Computed values

formula & symmetry & case & method & result & measured \\
\hline
TiAl3-type VPt3 & - & spins alternating (110) planes & DFT (PBEsol) & near-Fermi-level density of states (DOS, window half-width ≈ 0.4 eV) 0.941 states/eV per atom; largest atomic spin magnetic moment 0.672 Bohr magnetons; ΔE with respect to the FM-initialized state -5.86 meV per V atom & VPt3 (phase not stated): ordered moment = 1 μB (for V, 1.7 K, atomically ordered) \\
HgMgSe2 & Cmc2_1 & - & r2SCAN meta-GGA & average volume per atom 28.1 Å³/atom & - \\
Zn2GeSnAs4 & I-42m & - & MACE-MPA-0 (machine-learned potential) & lowest ω_opt(Γ) (< 0 if imaginary) 64.03 1/cm & - \\
Na2InGaS4 & Amm2 & - & LAK & theoretical E_gap 2.21 eV & - \\
MgNiPtIn & P4/mmm & - & SevenNet-0 (machine-learned potential) & enthalpy of formation -0.45 eV per atom & - \\
B2 CoFe & - & +0.8% uniaxial strain along [001] & HSE12s & theoretical E_gap 0.00 eV & unstrained CoFe (phase not stated): band gap = 0 eV (metallic, no gap) \\
COTe & R3m & - & rVV10 & directionally averaged hole effective mass (harmonic mean) 1.407 m₀ & - \\
MnPd5Si & P4/mmm & - & DFT (PBEsol) & average volume per atom 14.6 Å³/atom & - \\
Pb3CdSeTe3 & Cm & +2% biaxial strain in the (001) plane & GFN1-xTB (tight binding) & average volume per atom 29.2 Å³/atom & - \\
Au5Ge & R32 & - & HSE06 hybrid DFT & theoretical E_gap 0.00 eV & - \\
Co6PtGe4 & P3m1 & - & SevenNet-0 (machine-learned potential) & elastic stiffness c44 22.63 GPa; isotropic Poisson ratio (VRH) 0.426; vL (polycrystal) 4.159 km/s; S-wave velocity of the polycrystalline material 1.489 km/s; Debye temperature from elastic constants 212.0 K & - \\
WIrCo2 & Cmcm & +1.6% biaxial strain in the (010) plane & r2SCAN-L & theoretical E_gap 0.00 eV & - \\